{"compound": "SnPbBr6", "space_group": "P312", "method": "SevenNet-l3i5+D3(BJ) (machine-learned potential)", "remark": "without LO-TO splitting", "ω_max(Γ) [cm^-1]": 203}
{"compound": "GaFe3O6", "space_group": "R3", "method": "PET-OMat-S (machine-learned potential)", "remark": "without LO-TO splitting", "ω_max(Γ) [cm^-1]": 627}
{"compound": "Tl2PBr", "space_group": "P4/mmm", "method": "SevenNet-0 (machine-learned potential)", "remark": "without LO-TO splitting", "ω_max(Γ) [cm^-1]": 98}
{"compound": "AlBN2", "space_group": "Pmc21", "system": "+3% uniaxial strain along [100]", "method": "DFT-PBEsol", "remark": "without LO-TO splitting", "ω_max(Γ) [cm^-1]": 1010}